rev-vdW-DF2 predicts that BH3 on an initially clean (111) surface of CoSi2, topmost layers Si-Co-Si (molecularly adsorbed at 0.91 per nm²) has a closest bonding distance of adsorbate H to surface Co of 1.60 Å.
r²SCAN+rVV10 predicts that Ta(NMe2)5 adsorbed on bare Co(0001) (coverage 0.68 per nm², intact) has a closest bonding distance of adsorbate H to surface Co of 2.05 Å, a largest adsorption-induced change in C-H bond length of 0.033 Å, a largest adsorption-induced change in Ta-N bond length of 0.020 Å and a largest adsorption-induced change in C-N bond length of -0.018 Å.
rev-vdW-DF2 gives adsorbed atomic H on Co/Si-terminated, (100)-oriented CoSi predosed with Cl to a coverage of 8.5 × 10¹⁴ atoms/cm² (slab area 1.17 × 10⁻¹⁴ cm² per cell) (remark: the surface itself rearranges) a shortest interfacial H–Co bond, adsorbate H to surface Co of 1.63 Å.